DFT results

Crystal & Case & Functional & Remark & Result \\
\hline
TiN(111) with a full O overlayer on the next-layer N sites, a third of it H-terminated, carrying O-MoF$_5$* from MoF$_6$ + O-H* → O-MoF$_5$* + HF & reaction MoF5* + H2 → MoHF4* + HF, 0.93 nm² of surface per supercell & optB88-vdW//r2SCAN+rVV10 & not checked against measurements & energy barrier with respect to the adsorbed state 1.61 eV; E$_{TS}$ − E(separated reactants) 1.48 eV; reaction energy with the products still adsorbed, referenced to the separated reactants 1.06 eV; reaction energy to the fully separated products, referenced to the separated reactants 1.16 eV; reaction energy for desorption of the gaseous product 0.10 eV \\
OH-terminated amorphous SiO$_2$ (4.1 OH nm⁻²) & reaction O-H* + Hf(NMe2)4 → O-Hf(NMe2)3* + HNMe2 (Hf(NMe2)4 = tetrakis(dimethylamido)hafnium) at a full inhibitor layer of octylphosphonic acid (bound by OctPO3H2 + OH* → PC8H18O3* + H2O; 4.1 per nm²), less one molecule per cell,, supercell area 1.45 nm², p$_{gas}$ = 10 Pa & transition-state theory on ωB97M-V//r2SCAN+rVV10 & not checked against measurements; an unconfirmed saddle; one patch of a glass that a learned potential made; the reference layer relaxed to a lower form; the separated products may be too high; the slab has a lower form; with estimated vibrations & log10 of the net rate per site in s⁻¹ at 150 °C, for this reaction in the absence of competing ones -4.2; log10 of the net rate per site in s⁻¹ at 250 °C, for this reaction in the absence of competing ones -4.0; log10 of the net rate per site in s⁻¹ at 350 °C, for this reaction in the absence of competing ones -3.8 \\
W (110), bare & reaction Mo(cht)(CO)3 → Mo(cht)(CO)2* + CO* (Mo(cht)(CO)3 = tricarbonyl(cycloheptatriene)molybdenum) at a full inhibitor layer of butylphosphonic acid (bound by BuPO3H2 → PC4H10O3* + ½ H2; 5.4 per nm²), supercell area 1.48 nm², p$_{gas}$ = 10 Pa & transition-state theory on rev-vdW-DF2//r2SCAN+rVV10 & not checked against measurements; a structure isn't fully relaxed; from a constrained structure, not a true saddle; the final products' energy is unknown; with estimated vibrations & log10 of the net rate per site in s⁻¹ at 150 °C, for this reaction in the absence of competing ones -102.8; log10 of the net rate per site in s⁻¹ at 250 °C, for this reaction in the absence of competing ones -84.0; log10 of the net rate per site in s⁻¹ at 350 °C, for this reaction in the absence of competing ones -71.2 \\
bare Cu(111) & reaction C8H18O3P* + H2 → OctPO3H2 + H* at a full inhibitor layer of octylphosphonic acid (bound by OctPO3H2 → PC8H18O3* + ½ H2; 5.4 per nm²), 1.48 nm² cell & optB88-vdW//r2SCAN+rVV10 & r2SCAN+rVV10 missed its lab check on layers' densities and losses; other bonds change too & reaction energy to the fully separated products, referenced to the separated reactants 1.86 eV; reaction energy for desorption of the gaseous product 1.41 eV \\
Ru (0001), bare & reaction SiH(NMe2)3 → Si(NMe2)3* + H* (SiH(NMe2)3 = tris(dimethylamino)silane) at a full inhibitor layer of butanethiol (bound by BuSH → C4H9S* + ½ H2; 5.7 per nm²), less one molecule per cell,, supercell area 1.57 nm², p$_{gas}$ = 10 Pa & transition-state theory on optB88-vdW//r2SCAN+rVV10 & not checked against measurements; a higher saddle may lie on the way; assumes that the H is carried off; with estimated vibrations & log10 of the net rate per site in s⁻¹ at 150 °C, for this reaction in the absence of competing ones -31.5; log10 of the net rate per site in s⁻¹ at 250 °C, for this reaction in the absence of competing ones -26.3; log10 of the net rate per site in s⁻¹ at 350 °C, for this reaction in the absence of competing ones -22.7 \\
amorphous HfO$_2$ surface with 6.7 F atoms per nm² & reaction MoO2Cl2 → MoO2Cl* + Cl* at a full inhibitor layer of butanethiol (bound by BuSH + F* → C4H9S* + HF; 4.2 per nm²), less one molecule per cell,, 1.19 nm² of surface per supercell & ωB97M-V//r2SCAN+rVV10 & not checked against measurements; one patch of a glass that a learned potential made; other bonds change too; the slab has a lower form & reaction energy with the products still adsorbed, referenced to the separated reactants -1.10 eV \\
Mo(110) with a (2×1) overlayer of 0.5 ML O in threefold hollow sites & reaction MoO2Cl2 → MoOCl2* + O* at a full inhibitor layer of aniline (bound by aniline → C6H6N* + ½ H2; 3.9 per nm²), supercell area 1.82 nm², p$_{gas}$ = 10 Pa & transition-state theory on r2SCAN+rVV10 & not checked against measurements; from a constrained structure, not a true saddle; the product can fall back, so it assumes a further step that takes 1 s; the top may be a constrained point on the way into the layer; with estimated vibrations & log10 of the net rate per site in s⁻¹ at 250 °C, for this reaction in the absence of competing ones -9.9; log10 of the net rate per site in s⁻¹ at 400 °C, for this reaction in the absence of competing ones -10.7; log10 of the net rate per site in s⁻¹ at 550 °C, for this reaction in the absence of competing ones -11.3 \\
OH-terminated amorphous Al$_2$O$_3$ (7.2 OH nm⁻²) & bis(acetylacetonato)dioxomolybdenum adsorbed on a full inhibitor layer of acetylacetone (enol) (bound by Hacac + OH* → C5H7O2* + H2O; 3.6 per nm²), less one molecule per cell,, 1.11 nm² of surface per supercell & ωB97M-V//r2SCAN+rVV10 & not checked against measurements; crowded by its periodic images; one patch of a glass that a learned potential made; the slab has a lower form & adsorption energy of the intact molecule, negative when bound -1.22 eV \\
native oxide of Co metal (wurtzite CoO(0001) model, 5.7 bridging OH groups per nm²) & reaction C4H9O3P* + H* + H2O → BuPO3H2 + OH* at a full inhibitor layer of butylphosphonic acid (bound by BuPO3H2 → PC4H10O3* + H*; 2.8 per nm²), supercell area 1.40 nm², p$_{gas}$ = 10 Pa & transition-state theory on rev-vdW-DF2//r2SCAN+rVV10 & r2SCAN+rVV10 missed its lab check on layers' densities and losses; a higher saddle may lie on the way; an unconfirmed saddle; includes a rearrangement of the surface; other bonds change too; the loss may only thin the layer; this method nearly closes the oxide's gap; with estimated vibrations & log10 of the net rate per site in s⁻¹ at 150 °C, for this reaction in the absence of competing ones -8.5; log10 of the net rate per site in s⁻¹ at 250 °C, for this reaction in the absence of competing ones -5.5; log10 of the net rate per site in s⁻¹ at 350 °C, for this reaction in the absence of competing ones -4.0; log10 of the net rate per site in s⁻¹ at 450 °C, for this reaction in the absence of competing ones -2.9 \\
Si$_{0.5}$Ge$_{0.5}$(100) carrying OH on the Si and H on the Ge of each dimer, alternately on either side of the row & reaction Ge-H* + MoO2Cl2 → Ge-MoO2Cl* + HCl, 1.22 nm² of surface per supercell & optB88-vdW//r2SCAN+rVV10 & not checked against measurements; one random arrangement of the alloy; other bonds change too & reaction energy with the products still adsorbed, referenced to the separated reactants -0.29 eV; reaction energy to the fully separated products, referenced to the separated reactants 0.24 eV; reaction energy for desorption of the gaseous product 0.53 eV \\